Simulation summary

We ran r²SCAN on La2AuGa7 (space group P4mm) (remark: metallic, and in good metals electrons carry most of the heat) and found that its bulk over shear modulus is 2.33, its longitudinal sound speed is 4.02 km/s, its transverse sound speed is 2.10 km/s, its mean sound speed is 2.35 km/s, its Debye temperature is 256 K and its minimum lattice thermal conductivity is 0.61 W/(m K). We ran r²SCAN on Sc2Zr (space group C2/c) (remark: metallic, and in good metals electrons carry most of the heat) and found that its bulk over shear modulus is 1.79, its longitudinal sound speed is 5.28 km/s, its transverse sound speed is 2.98 km/s, its mean sound speed is 3.32 km/s, its Debye temperature is 342 K and its minimum lattice thermal conductivity is 0.75 W/(m K). We ran r²SCAN on ScZr4Zn (space group P4/mmm) (remark: metallic, and in good metals electrons carry most of the heat) and found that its bulk over shear modulus is 2.36, its longitudinal sound speed is 4.75 km/s, its transverse sound speed is 2.47 km/s, its mean sound speed is 2.76 km/s, its Debye temperature is 293 K and its minimum lattice thermal conductivity is 0.68 W/(m K). We ran r²SCAN on Rh2CuSn4 (space group R-3m) (remark: metallic, and in good metals electrons carry most of the heat) and found that its bulk over shear modulus is 2.84, its longitudinal sound speed is 4.27 km/s, its transverse sound speed is 2.09 km/s, its mean sound speed is 2.35 km/s, its Debye temperature is 257 K and its minimum lattice thermal conductivity is 0.64 W/(m K). When Cu8Zn3 (space group C2/m) is calculated with r²SCAN (remark: metallic, and in good metals electrons carry most of the heat), the bulk over shear modulus is 2.97, the longitudinal sound speed is 4.90 km/s, the transverse sound speed is 2.36 km/s, the mean sound speed is 2.65 km/s, the Debye temperature is 345 K and the minimum lattice thermal conductivity is 1.0 W/(m K). We ran r²SCAN on Ba3Y2WO9 (space group P-3m1) and found that its bulk over shear modulus is 1.80, its longitudinal sound speed is 5.93 km/s, its transverse sound speed is 3.35 km/s, its mean sound speed is 3.72 km/s, its Debye temperature is 444 K and its minimum lattice thermal conductivity is 1.1 W/(m K). We ran r2SCAN+rVV10 on C14H10Cl4Fe2N8 (space group P21/c) and found that its bulk over shear modulus is 2.18, its longitudinal sound speed is 3.96 km/s, its transverse sound speed is 2.11 km/s, its mean sound speed is 2.36 km/s, its Debye temperature is 315 K and its minimum lattice thermal conductivity is 0.91 W/(m K). When Co2ScSbO6 (space group R3) is calculated with r2SCAN+U, the bulk over shear modulus is 2.25, the longitudinal sound speed is 7.26 km/s, the transverse sound speed is 3.84 km/s, the mean sound speed is 4.29 km/s, the Debye temperature is 572 K and the minimum lattice thermal conductivity is 1.7 W/(m K). We ran r²SCAN on YPtGe2 (space group Cmcm) (remark: metallic, and in good metals electrons carry most of the heat) and found that its bulk over shear modulus is 3.49, its longitudinal sound speed is 4.15 km/s, its transverse sound speed is 1.89 km/s, its mean sound speed is 2.13 km/s, its Debye temperature is 236 K and its minimum lattice thermal conductivity is 0.61 W/(m K). When Pd4AgAu (space group Cmmm) is calculated with r²SCAN (remark: metallic, and in good metals electrons carry most of the heat), the bulk over shear modulus is 3.58, the longitudinal sound speed is 4.17 km/s, the transverse sound speed is 1.88 km/s, the mean sound speed is 2.12 km/s, the Debye temperature is 252 K and the minimum lattice thermal conductivity is 0.70 W/(m K). We ran r2SCAN+U on Ba2V5O9 (space group P4/mmm) and found that its bulk over shear modulus is 1.49, its longitudinal sound speed is 7.26 km/s, its transverse sound speed is 4.32 km/s, its mean sound speed is 4.78 km/s, its Debye temperature is 623 K and its minimum lattice thermal conductivity is 1.7 W/(m K). When BaPtAu3 (space group P63/mmc) is calculated with r²SCAN (remark: metallic, and in good metals electrons carry most of the heat), the bulk over shear modulus is 4.81, the longitudinal sound speed is 3.00 km/s, the transverse sound speed is 1.21 km/s, the mean sound speed is 1.37 km/s, the Debye temperature is 143 K and the minimum lattice thermal conductivity is 0.37 W/(m K). When Sr3Cu2Si4 (space group C2/m) is calculated with r²SCAN (remark: metallic, and in good metals electrons carry most of the heat), the bulk over shear modulus is 1.45, the longitudinal sound speed is 5.53 km/s, the transverse sound speed is 3.31 km/s, the mean sound speed is 3.66 km/s, the Debye temperature is 386 K and the minimum lattice thermal conductivity is 0.85 W/(m K). We ran r²SCAN on La3Cu4Si4 (space group Immm) (remark: metallic, and in good metals electrons carry most of the heat) and found that its bulk over shear modulus is 1.64, its longitudinal sound speed is 5.38 km/s, its transverse sound speed is 3.12 km/s, its mean sound speed is 3.46 km/s, its Debye temperature is 383 K and its minimum lattice thermal conductivity is 0.89 W/(m K). We ran r²SCAN on epsilon-Fe2N (space group P-31m) (remark: metallic, and in good metals electrons carry most of the heat) and found that its bulk over shear modulus is 1.93, its longitudinal sound speed is 6.47 km/s, its transverse sound speed is 3.58 km/s, its mean sound speed is 3.99 km/s, its Debye temperature is 550 K and its minimum lattice thermal conductivity is 1.6 W/(m K). When Zr4C2O (space group C2/m) is calculated with r²SCAN (remark: metallic, and in good metals electrons carry most of the heat), the bulk over shear modulus is 1.63, the longitudinal sound speed is 6.94 km/s, the transverse sound speed is 4.03 km/s, the mean sound speed is 4.47 km/s, the Debye temperature is 545 K and the minimum lattice thermal conductivity is 1.4 W/(m K). We ran r²SCAN on Zr4Fe7Si6 (space group Im-3m) (remark: metallic, and in good metals electrons carry most of the heat) and found that its bulk over shear modulus is 1.47, its longitudinal sound speed is 6.51 km/s, its transverse sound speed is 3.89 km/s, its mean sound speed is 4.31 km/s, its Debye temperature is 530 K and its minimum lattice thermal conductivity is 1.4 W/(m K). When HfTiMoRh (space group P4mm) is calculated with r²SCAN (remark: metallic, and in good metals electrons carry most of the heat), the bulk over shear modulus is 3.21, the longitudinal sound speed is 4.94 km/s, the transverse sound speed is 2.32 km/s, the mean sound speed is 2.61 km/s, the Debye temperature is 306 K and the minimum lattice thermal conductivity is 0.83 W/(m K). When Pt2InGe2 (space group C2/m) is calculated with r²SCAN (remark: metallic, and in good metals electrons carry most of the heat), the bulk over shear modulus is 2.85, the longitudinal sound speed is 3.92 km/s, the transverse sound speed is 1.91 km/s, the mean sound speed is 2.15 km/s, the Debye temperature is 242 K and the minimum lattice thermal conductivity is 0.62 W/(m K). When Pd4Cu3Sb2 (space group C2/m) is calculated with r²SCAN (remark: metallic, and in good metals electrons carry most of the heat), the bulk over shear modulus is 4.15, the longitudinal sound speed is 4.30 km/s, the transverse sound speed is 1.84 km/s, the mean sound speed is 2.07 km/s, the Debye temperature is 249 K and the minimum lattice thermal conductivity is 0.72 W/(m K). When Rb4PbBr6 (space group R-3c) is calculated with r2SCAN+rVV10, the bulk over shear modulus is 1.80, the longitudinal sound speed is 2.55 km/s, the transverse sound speed is 1.44 km/s, the mean sound speed is 1.60 km/s, the Debye temperature is 143 K and the minimum lattice thermal conductivity is 0.27 W/(m K). When NdIr3B2 (space group P6/mmm) is calculated with r²SCAN (remark: metallic, and in good metals electrons carry most of the heat), the bulk over shear modulus is 2.38, the longitudinal sound speed is 5.10 km/s, the transverse sound speed is 2.65 km/s, the mean sound speed is 2.96 km/s, the Debye temperature is 369 K and the minimum lattice thermal conductivity is 1.0 W/(m K). We ran r²SCAN on ZrRhAu2 (space group P4/nmm) (remark: metallic, and in good metals electrons carry most of the heat) and found that its bulk over shear modulus is 3.18, its longitudinal sound speed is 4.14 km/s, its transverse sound speed is 1.95 km/s, its mean sound speed is 2.20 km/s, its Debye temperature is 253 K and its minimum lattice thermal conductivity is 0.67 W/(m K). When YbAuSb (space group P63mc) is calculated with r²SCAN (remark: metallic, and in good metals electrons carry most of the heat), the bulk over shear modulus is 2.67, the longitudinal sound speed is 3.01 km/s, the transverse sound speed is 1.50 km/s, the mean sound speed is 1.69 km/s, the Debye temperature is 174 K and the minimum lattice thermal conductivity is 0.40 W/(m K).